DFT results

1. ScSeTe (space group P-1): mTASK calculated band gap 0.89 eV
2. RbAu₃S₂ (space group C2/m, No. 12): WC calculated band gap 1.35 eV
3. Ba₃Ge₄ (space group Cmmm, No. 65), under biaxial strain of -1.5% in the (001) plane: HSE06 calculated band gap 0.32 eV
4. Cs2SiF6 (space group Fm-3m), +2% biaxial strain in the (111) plane, other dimensions held: HSE06 calculated band gap 8.87 eV